Computed values

Compound  Case  Theory  Remark  Result
the aqueous cleavage of the Si-N bond of Si(NHSiH3)2(OH)-NHSiH3 (a cluster model of silicon nitride) by OH⁻  3 further explicit waters, etchant at 1 mol/L, associative path  PBE0-D3(BJ)/SMD//B3LYP-D4  this method missed its lab check; ωB97M-V's Si-N barriers are far below those from measured etch rates  log10 of the Eyring rate per bond in s⁻¹ (25 °C, 1 mol/L of etchant) 1.6
aqueous cleavage of the Si-O bond of Si(OSiH3)2(O⁻)-OSiH3 (a cluster model of SiO2 in an alkali) by F⁻  3 additional explicit H₂O, etchant at 1 mol L⁻¹, associative reaction path  r2SCAN-D4/SMD//B3LYP-D4  this method missed its lab check; the change with temperature is unreliable; a structure keeps a stray imaginary mode; continuum solvation is poor at so high a charge  log10 of the Eyring rate per bond in s⁻¹ (80 °C, 1 mol/L of etchant) 1.0
Si–O bond cleavage by aqueous HF2⁻ in the low-k organosilicate cluster model Si(CH3)(OH)2-OSiH3  no added explicit water, 1 mol L⁻¹ etchant, associative reaction path  r2SCAN-D4/SMD//B3LYP-D4  this method missed its lab check; the change with temperature is unreliable; with so few waters the barrier may be far off  log10 of the Eyring rate per bond in s⁻¹ (80 °C, 1 mol/L of etchant) 5.5
Si–H bond of the SiGe model cluster Si(GeH3)3–H oxidized by aqueous H2O2 in the presence of HCl  3 additional explicit water molecules, 1 M preassociated etchant, single-step oxidation  r2SCAN-D4/SMD//B3LYP-D4  this method missed its lab check; the change with temperature is unreliable  log10 of the Eyring rate per bond in s⁻¹ (80 °C, 1 mol/L of preassociated etchant) -0.9